an orthorhombic (Pca2_1) Hf<sub>0.5</sub>Zr<sub>0.5</sub>O<sub>2</sub>(001) ferroelectric capacitor with Ti-terminated TiN(111) electrodes at zero bias (8 cation planes thick, ordered alloy, rock-salt TiN strained to fit the film, abrupt single-domain model, polarization counted from cubic fluorite, with 1/2 H added for each outermost cation at its top interface, at the top electrode) was studied in TASK on r2SCAN+rVV10 geometries (remark: the same calculation in r2SCAN+rVV10 missed its lab check; includes any change in the interface's bonding), where its ΔΦ<sub>B</sub> for electrons (P away from electrode − P toward electrode) equals -0.55 eV.